Calculated properties

[DFT (r2SCAN)] orthorhombic GaGdO3 (space group Pnma), Va_Gd^0 defect, at the Gd-rich extreme: formation energy = 13.35 eV
[r2SCAN with HSE06 band edges] Tb2S3 (space group Pnma), Ho on Tb's site, site 4c at 0.01 0.25 0.19, in the growth that favours it most: formation energy with the Fermi level at midgap = 0.04 eV
[hybrid DFT (HSE06)] Cd2Mn3O8 (space group C2/m), (001) surface, ending in Cd over 2 O, from the bulk band edges: E_vac − E_VBM = 6.67 eV
[r2SCAN+rVV10] orthorhombic SiNF (space group Pmn21): interlayer d-spacing of the bulk = 4.82 Å, minimum interlayer atom–atom distance = 2.87 Å
[r2SCAN with HSE06 band edges] triclinic TiZrCa2Si2O10 (space group P-1), Mn_Zr defect (remark: further charges may be stable): zero-phonon energy for hole capture at a centre of charge -1 = 2.88 eV, relaxation energy E_rel (hole capture, initial charge -1) = 1.14 eV, average phonon energy for hole capture in charge state -1 = 76 meV, lower bound on the electron–phonon coupling strength (Huang–Rhys S) for hole capture at defect charge -1 = 15.1, classical barrier ΔE_b for non-radiative hole capture in the -1 charge state = 0.66 eV, photoluminescence peak energy for radiative recombination of a valence-band hole with the defect in charge state -1 = 1.74 eV
[DFT (r2SCAN)] monoclinic Zn3TeS2 (space group Cc), hole self-trapping (remark: no self-trapped carrier was found): polaron stabilization energy = 0.00 eV
[DFT (r2SCAN)] Sr2Au3GaAl4 (space group P-4m2), (001) surface, ending in Sr over Au and, on the other side, ending in Al over AuGa: mean surface energy γ = 1.15 J/m2, mean tensile surface stress averaged over in-plane directions = 0.3 N/m
[r2SCAN with HSE06 band edges] monoclinic NbInO4 (space group P2/c), H_i defect (remark: further charges may be stable): number of unpaired spins in charge state +1 = 0.00, number of unpaired spins in charge state 0 = 1
[DFT (r2SCAN)] trigonal SnZnMgF6 (space group P312), (10-10) surface, SnF2-terminated, with Mg beneath, from the bulk band edges: E_vac − E_VBM = 6.49 eV
[r2SCAN with HSE06 band edges] hexagonal SnCuTb3S7 (space group P63), Sb_Sn defect: E_ZPL (electron capture, initial charge +1) = 1.29 eV, reorganisation energy λ for electron capture by a centre of charge +1 = 0.57 eV, mean energy of the phonons coupled to electron capture by a center of charge +1 = 36 meV, lower bound to the Huang-Rhys S factor for electron capture at a centre in charge state +1 = 15.7, classical electron capture barrier for charge state +1 = 0.23 eV, PL peak position for radiative electron capture by the +1 charge state = 0.72 eV
[DFT (r2SCAN)] ZrNi4As2 (space group P42/mnm): total magnetic moment per atom = 0.08 Bohr magnetons per atom
[r2SCAN+rVV10] triclinic IrY6I10 (space group P-1), (010) surface, I-terminated, with I and Y beneath, from the bulk band edges: E_vac − E_CBM = 3.85 eV